First-principles data

PBEsol with a finer k-mesh on r2SCAN+rVV10 geometries run on short-circuited Mo(110)/Hf0.5Zr0.5O2(001)/Mo(110) capacitor with a polar Pca2_1 film, 8 cation planes thick, ordered alloy, bcc Mo strained to fit the film, abrupt single-domain model, polarization counted from cubic fluorite, polarized from bottom to top, with one added O atom in the top electrode, one per 79 Å², neutral cell (remark: not checked against measurements) finished: formation energy of the added O (relative to O2 at 0 K, uncorrected) = -2.09 eV